First-principles data

With GGA-PBEsol, we obtain for RuRh2Pd (#166) an electronic density of states near the Fermi level (within about 0.2 eV) of 1.017 states/eV per atom, an average Fermi velocity of 5.049 10⁵ m/s, a Voigt–Reuss–Hill shear modulus of 144.8 GPa, a polycrystalline Young's modulus (Hill) of 370.1 GPa, an elastic modulus C11 of 524.0 GPa and an elastic modulus C12 of 182.0 GPa. Calculations on MgYPt2Si2 (11-20) (#164) (6.3 Å film) with r2SCAN+SOC (remark: doubtful) yield an electronic density of states near the Fermi level (within about 0.2 eV) of 0.573 states/eV per atom. With DFT-LDA, we obtain for substitutional bismuth on the vanadium site in MgVO3 (#63) (1 in 8) a net spin magnetization integrated over the cell of 6 μB and a largest single-site spin moment (m_max) of 1.008 μB. Calculations on substitutional barium on the rubidium site (site 1 of 2) in rubidium hexafluorogermanate (#186) (1 in 8) with GGA-PBEsol (remark: doubtful: the cell isn't fully relaxed) yield a substitution energy of -0.53 eV. With r²SCAN, we obtain for TiIrCuAl6 (#99) an electronic density of states near the Fermi level (within about 0.4 eV) of 0.402 states/eV per atom. With MACE-MPA-0 (machine-learned potential), we obtain for Ga6As4PSb (#1) a V/N of 24.2 A^3/atom. Calculations on the (11-20) surface of InAl3P3Sb (R3m) (8.1 Å film) with PET-OMAD-S (machine-learned potential) yield a surface energy γ of 0.71 J m⁻². Calculations on Cu2MoBr6 (#148) with HSE03 yield a largest single-site spin moment (m_max) of 1.780 μB. Calculations on ordered Sn0.25Ge0.75S0.25Se0.75 (#6) with SevenNet-l3i5 (machine-learned potential) yield a formation enthalpy of -0.28 eV per atom. With DFT-LDA, we obtain for ordered CuGaSe1.5Te0.5 (#5) (remark: doubtful: it includes the strain energy of another functional's geometry) a formation enthalpy of -0.40 eV per atom. With GGA-PBEsol, we obtain for Cs5AuAs2 (R-3m) (remark: doubtful) a static k value of 17.2. With MACE-MPA-0 (machine-learned potential), we obtain for Cu2HgGeS2Te2 (#42) a lowest ω_opt(Γ) (< 0 if imaginary) of 26.11 1/cm. Calculations on Zr2Ta3Si4 (#14) with MACE-MPA-0 (machine-learned potential) yield a Voigt–Reuss–Hill shear modulus of 112.6 GPa, a polycrystalline Young's modulus (Hill) of 282.7 GPa, a frequency of the highest optical mode at Γ in the computed cell of 445.8 1/cm, an isotropic Poisson ratio (VRH) of 0.256, a longitudinal sound velocity vl (polycrystalline) of 6.109 km s⁻¹ and a transverse sound velocity vt of the polycrystalline aggregate of 3.500 km s⁻¹. With r²SCAN, we obtain for substitutional cadmium on the tin site in calcium orthostannate (#55) (1 in 4) a substitution energy of 5.23 eV. Calculations on CoNiCu3 (11-20) (#160) (6.2 Å film) with r2SCAN+rVV10 (remark: doubtful: it includes the strain energy of another functional's geometry) yield a surface energy γ of 2.42 J m⁻². Calculations on a neutral molybdenum monovacancy (site 4 of 4) in Mo5Cr3N8 (#25) (32-atom cell) with TM yield an electronic density of states near the Fermi level (within about 0.4 eV) of 0.450 states/eV per atom, a spin polarization near EF of 20.47 %, a net spin magnetization integrated over the cell of 7.229 μB and a largest single-site spin moment (m_max) of 2.085 μB. With GGA-PBEsol, we obtain for a neutral native selenium interstitial in CaLa3Se4 (#65) (32-atom cell) an electronic density of states near the Fermi level (within about 0.4 eV) of 0.442 states/eV per atom. With HISS, we obtain for substitutional tungsten on the tantalum site in Ta4AlSi (#97) (1 in 16) an electronic density of states near the Fermi level (within about 0.4 eV) of 0.421 states/eV per atom. With optB86b-vdW, we obtain for Co2ZnGe (#123) (remark: doubtful: it includes the strain energy of another functional's geometry) a formation enthalpy of -0.12 eV per atom. Calculations on BaSrIrGa (11-20) (#160) (8.7 Å film) with MS1 yield a calculated bandgap of 0.00 eV. With MN15-L, we obtain for substitutional lead on the silicon site in magnesium metasilicate ilmenite (1 in 8) a calculated maximum gap around the Fermi energy of 4.305 eV and a calculated E_LUMO − E_HOMO of 4.305 eV. Experiment gives undoped MgSiO3 (enstatite, Pbca) a band gap of 8.8 eV (300 K, normal-incidence specular reflectance). With rMS-RPBEl, we obtain for ZrTeS2 (#6) (remark: doubtful: it includes the strain energy of another functional's geometry) an energy of mixing ΔE_mix (reference states: ZrS3 and ZrTe3, both in space group P21/m) of 86.81 meV atom⁻¹. With r2SCAN+rVV10, we obtain for the (100) surface of CrRu2 (C2/m) (13.9 Å film) a surface energy γ of 3.26 J m⁻². With GGA-PBEsol, we obtain for a neutral In vacancy in HfMn4In (F-43m) (24-atom cell) an electronic density of states near the Fermi level (within about 0.4 eV) of 1.344 states/eV per atom, a spin polarization near EF of 2.44 % and a largest single-site spin moment (m_max) of 0.899 μB. Calculations on V2Al3 (001) (#213) (10.0 Å film) with DFT-LDA yield a work function of 4.09 eV. With MACE-MPA-0+D3(BJ) (machine-learned potential), we obtain for Al2Ga3NP4 (#5) a longitudinal sound velocity vl (polycrystalline) of 6.559 km s⁻¹, a transverse sound velocity vt of the polycrystalline aggregate of 3.499 km s⁻¹ and a θD from elastic constants of 445.2 K. Calculations on a neutral silicon monovacancy (site 7 of 7) in Si11C (#25) (48-atom cell) with HSE (remark: doubtful: the moment doesn't fit the electron count, so bands are partly filled on this k-mesh) yield a calculated E_LUMO − E_HOMO of 0.000 eV, a net spin magnetization integrated over the cell of 1.5 μB and a largest single-site spin moment (m_max) of 0.256 μB. Calculations on La substituting for Sr (9-fold site) in Sr5MgZn2 (Fmmm) (1 in 20) with HSE yield a substitution energy of 0.22 eV. With GGA-PBEsol, we obtain for a neutral hydrogen interstitial defect in ordered TiV4Ge0.5Si2.5 (#1) (32-atom cell, from the pure elements) (remark: doubtful: it relaxed to a cell whose proportions differ from the given one's by over 8%) a defect formation enthalpy ΔHf of -0.39 eV. With MACE-MPA-0 (machine-learned potential), we obtain for V3Ag2 (I4/mmm) (remark: doubtful: it relaxed to a cell whose proportions differ from the given one's by over 8%) a formation enthalpy of 0.16 eV per atom. With HSE, we obtain for substitutional tellurium on the phosphorus site (next to 4 Ga) in ordered In0.25Ga0.75P (#38) (1 in 16) (remark: doubtful: the run may have ended in a false, metastable or unconverged electronic or spin state) a calculated maximum gap around the Fermi energy of 1.821 eV. Calculations on PbSnSTe (010) (#11) (6.5 Å film) with LAK yield a valence band maximum below the vacuum level of 4.49 eV.